Simulation summary

Task: estimate the r2SCAN+rVV10 result for an inhibitor layer of N,N-dimethylaniline (bound by PhNMe2 → C8H10N* + ½ H2) on pristine Cu(111) (1.48 nm² cell, 0.7 molecules per nm²) (remark: this layer may not form).
Answer: fraction of the surface covered by the molecules' van der Waals spheres 0.34, diameter of the widest opening 7.0 Å and mean height of the molecules' top atoms above the surface 4.0 Å

Q: What does r2SCAN+rVV10 give for an inhibitor layer of CF3COOH (bound by CF3COOH → C2O2F3* + ½ H2) on TiN (100), bare (1.78 nm² cell, 0.6 molecules per nm²)?
A: The fraction of the surface covered by the molecules' van der Waals spheres is 0.10, the diameter of the widest opening is 13.7 Å and the mean height of the molecules' top atoms above the surface is 4.7 Å.

Task: estimate the r2SCAN+rVV10 result for an inhibitor layer of imidazole (bound by imidazole → imidazole*) on amorphous Al2O3 with 7.2 OH per 100 Å² of surface (1.11 nm² cell, 0.9 molecules per nm²) (remark: one patch of a glass that a learned potential made; the slab has a lower form).
Answer: fraction of the surface covered by the molecules' van der Waals spheres 0.18, diameter of the widest opening 8.6 Å and mean height of the molecules' top atoms above the surface 3.7 Å

Q: What does r2SCAN+rVV10 give for an inhibitor layer of 1,3-dimethylimidazol-2-ylidene (bound by IMe → C5H7N2* + ½ H2) on pristine W(110) (1.48 nm² cell, 0.7 molecules per nm²)?
A: The fraction of the surface covered by the molecules' van der Waals spheres is 0.25, the diameter of the widest opening is 7.9 Å and the mean height of the molecules' top atoms above the surface is 4.2 Å.

Task: estimate the r2SCAN+rVV10 result for a full inhibitor layer of butylphosphonic acid (bound by BuPO3H2 + OH* → PC4H10O3* + H2O) on model SiOCH: methylated a-SiO2, 2.8 Si-CH3 nm⁻², 1.4 OH nm⁻² (1.45 nm² cell, 0.7 molecules per nm²) (remark: another form might fill its gaps; one patch of a glass that a learned potential made; the slab may have a lower form).
Answer: fraction of the surface covered by the molecules' van der Waals spheres 0.27, diameter of the widest opening 8.3 Å and mean height of the molecules' top atoms above the surface 2.3 Å

Task: estimate the r2SCAN+rVV10 result for an inhibitor layer of methanethiol (bound by MeSH → CH3S* + ½ H2) on pristine Mo(110) (1.54 nm² cell, 0.7 molecules per nm²) (remark: its electronic state is in doubt).
Answer: fraction of the surface covered by the molecules' van der Waals spheres 0.09, diameter of the widest opening 11.3 Å and mean height of the molecules' top atoms above the surface 4.1 Å

Task: estimate the r2SCAN+rVV10 result for an inhibitor layer of iodoethane (bound by EtI → C2H4* + I* + ½ H2) on pristine Ru(0001) (1.57 nm² cell, 0.6 molecules per nm²) (remark: the first product reacted further).
Answer: fraction of the surface covered by the molecules' van der Waals spheres 0.20, diameter of the widest opening 9.2 Å and mean height of the molecules' top atoms above the surface 2.6 Å

Q: What does r2SCAN+rVV10 give for an inhibitor layer of imidazole (bound by imidazole + OH* → C3H3N2* + H2O) on amorphous HfO2 with 6.7 OH per 100 Å² of surface (1.19 nm² cell, 0.8 molecules per nm²) (remark: one patch of a glass that a learned potential made)?
A: The fraction of the surface covered by the molecules' van der Waals spheres is 0.19, the diameter of the widest opening is 9.8 Å and the mean height of the molecules' top atoms above the surface is 2.3 Å.